DFT results

Crystal; Symmetry; Method; Result
AgP2; P21/c; r2SCAN; "mean phonon frequency ⟨ω⟩ for Ag atoms 83 cm^-1; mean phonon frequency ⟨ω⟩ for P atoms 303 cm^-1"
α-lithium gallate; R3̄m; r2SCAN; "mean phonon frequency ⟨ω⟩ for Li atoms 336 cm^-1; mean phonon frequency ⟨ω⟩ for Ga atoms 243 cm^-1; mean phonon frequency ⟨ω⟩ for O atoms 452 cm^-1"
monoclinic O₂Se₂SnSr₂; C2/m; r2SCAN; "mean phonon frequency ⟨ω⟩ for Sr atoms 127 cm^-1; mean phonon frequency ⟨ω⟩ for Sn atoms 152 cm^-1; mean phonon frequency ⟨ω⟩ for O atoms 396 cm^-1; mean phonon frequency ⟨ω⟩ for Se atoms 122 cm^-1"
tetragonal Ge₃Si; P4̄m2; r2SCAN; "mean phonon frequency ⟨ω⟩ for Ge atoms 192 cm^-1; mean phonon frequency ⟨ω⟩ for Si atoms 332 cm^-1"